When a neutral Te self-interstitial (Te_i) in HfZrTa2Te8 in P-3m1 (36-atom cell, from the pure elements) is calculated with MACE-MPA-0 (machine-learned potential) (remark: doubtful: it includes the strain energy of another functional's geometry), the E_form is 1.10 eV.
We ran DFT-r2SCAN on a P dopant on a Te site (PTe) in Cu2ZnSnSe3Te in Cm (1 in 4) and found that its substitutional energy is 0.44 eV.
When KRhSe2(11-20) surface in R-3m (3.9 Å film) is calculated with TASK, the E_vac − EF is 2.85 eV.
We ran SevenNet-l3i5 (machine-learned potential) on V2Pd3(110) surface in Cmcm (8.9 Å film) and found that its surface formation energy is 1.59 J/m².
When Rb2MnI6(111) surface in Fm-3m (6.4 Å film) is calculated with r2SCAN+rVV10, the theoretical VBM–CBM gap is 0.17 eV.
When N substituting for O (5-fold site) in Li3TaO4 in P2/c (1 in 16) is calculated with DFT-r2SCAN (remark: doubtful: it includes the strain energy of another functional's geometry), the substitutional energy is 5.47 eV.
When Ti4C(10-11) surface in R-3m (7.7 Å film) is calculated with r2SCAN+D3(BJ)-ATM (remark: doubtful: it includes the strain energy of another functional's geometry), the surface formation energy is 2.49 J/m².
When SrZnOTe(100) surface in Cmc2_1 (10.6 Å film) is calculated with r2SCAN+rVV10, the theoretical lowest direct bandgap is 2.532 eV.
When Hf2NbCN2(110) surface in I4mm (4.5 Å film) is calculated with r2SCAN+D3(BJ)-ATM+SOC (remark: doubtful: it includes the strain energy of another functional's geometry), the surface formation energy is 1.88 J/m².
We ran DFT-PBEsol on CdHg4Se3STe in C2221 and found that its average volume per atom is 29.0 Å3/atom.
When Nb2Co2GaSb in I-42d is calculated with DFT-HSE06, the theoretical VBM–CBM gap is 1.26 eV.
When a neutral Mg-on-Zr antisite defect (MgZr) in MgZrPdAg in F-43m (32-atom cell) is calculated with MS-PBEl, the mean density of states in a window of roughly ±0.4 eV centred on EF is 0.601 states/eV per atom.
When AgTeI(110) surface in C2/m (11.7 Å film) is calculated with DFT-HSE06, the theoretical VBM–CBM gap is 0.00 eV.
When NbWS4 in P1 is calculated with r2SCAN+D3(BJ), the length of lattice vector a is 5.639 angstrom, the b-axis length is 6.335 angstrom and the lattice parameter c is 6.527 angstrom.
When In5Al3As8 in R3m is calculated with DFT (LDA), the theoretical highest occupied to lowest unoccupied eigenvalue gap is 0.088 eV.
We ran DFT-HSE06 on an Ag dopant on a Ca site (AgCa) in brownmillerite-type C2A (1 in 8) and found that its theoretical max. energy gap near EF is 3.363 eV, its theoretical highest occupied to lowest unoccupied eigenvalue gap is 1.627 eV, its total spin magnetic moment of the cell is 1 Bohr magnetons and its maximum atom-resolved spin moment is 0.426 Bohr magnetons.
We ran HISS on Sr2ZnPAs(110) surface in Cmc2_1 (4.1 Å film) and found that its theoretical VBM–CBM gap is 1.78 eV.
We ran DFT-HSE06 on V2Zn3HgGa2 in Fmmm and found that its theoretical VBM–CBM gap is 0.00 eV.
We ran r2SCAN+D3(BJ)-ATM on a two-dimensional structure of IrSnSe4 in C2/m (1 layer) and found that its cleavage energy Ecl is 0.38 J/m².
We ran DFT-HSE06 on Ti2ZrMoSe8 in C2/m (remark: doubtful: differences from other cells or methods may come from unequal k-meshes, smearings or other settings) and found that its spin polarization around the Fermi energy is 65.16 %.
When AuZnGe(110) surface in F-43m (6.4 Å film) is calculated with optB88-vdW, the E_vac − EF is 4.46 eV.
When ZrTaO4(001) surface in P2_1/c (7.9 Å film) is calculated with DFT-PBEsol, the E_vac − EF is 3.42 eV.
When In substituting for Ag (10-fold site) in Ag3Te2 in P2 (1 in 18) is calculated with PET-OMat-S (machine-learned potential), the substitutional energy is -0.43 eV.
When Pd2Cu2InSn in I4mm is calculated with DFT-r2SCAN, the average volume per atom is 16.7 Å3/atom.
When Zn2In3(101) surface in P4/mbm (12.6 Å film) is calculated with DFT-HSE06 (remark: doubtful), the mean density of states in a window of roughly ±0.2 eV centred on EF is 0.371 states/eV per atom.
When HfSi3O8 in Immm is calculated with DFT-r2SCAN, the mass per unit volume is 6.014 g/cm³, the mean NN distance is 1.804 angstrom, the length of lattice vector a is 5.682 angstrom, the b-axis length is 6.021 angstrom, the lattice parameter c is 6.308 angstrom and the average nearest-neighbor distance around Hf (CN = 6) is 2.010 angstrom.
When Zr5FePt2 in Pbam is calculated with DFT-PBEsol, the lowest zone-center optical phonon frequency (negative if imaginary) is 39.15 cm⁻¹.
We ran DFT-HSE06 on a neutral As-on-Zn antisite in LaZnHfAs3 in P21/m (24-atom cell) and found that its mean density of states in a window of roughly ±0.4 eV centred on EF is 0.158 states/eV per atom.
We ran DFT-r2SCAN on a (100) surface slab of MoCo2Pt (about 7 Å thick) (remark: doubtful) and found that its E_vac − EF is 4.83 eV.
We ran DFT-HSE06 on Ca2ScPd3(110) surface in P4/mmm (9.5 Å film) and found that its theoretical VBM–CBM gap is 0.00 eV.
When a (110) surface slab of LaSc2Al3 (about 12 Å thick (on the ordered crystal's own axes), with In for the outermost Al) is calculated with DFT-r2SCAN, the mean density of states in a window of roughly ±0.2 eV centred on EF is 0.684 states/eV per atom.
We ran vdW-DF3-opt1 on Ru4Rh3Ni in P-6m2 and found that its mean density of states in a window of roughly ±0.4 eV centred on EF is 1.204 states/eV per atom.